Task: estimate the rev-vdW-DF2 result for an adjacent Co-on-Mo and O-on-S substitution pair in suspended monolayer 2H-MoS2 (remark: such values missed their lab check).
Answer: transition level above valence band (+1/0) 0.33 eV, transition level below conduction band (+1/0) 1.39 eV, transition level relative to the vacuum level (+1/0) -5.83 eV, transition level above valence band (0/-1) 1.36 eV, transition level below conduction band (0/-1) 0.36 eV and transition level relative to the vacuum level (0/-1) -4.80 eV

Q: What does DD-r2SCAN give for a tungsten dopant on a titanium site (WTi) in rutile O2Ti (spin magnetic moments of 1 and 2 μB in charge states +1 and 0, respectively) (remark: depends on the cell's size; from an extrapolated curve; such values missed their lab check)?
A: The relaxation energy (charge 0, from the geometry of charge +1) is 0.77 eV and the Huang Rhys factor (charge 0, from the geometry of charge +1) is 16.